DFT results

- Zr2SiGeO8 (I-4m2): DFT-LDA excess enthalpy over a mechanical mixture of I41/amd ZrSiO4 and I41/amd ZrGeO4 8.557 meV/atom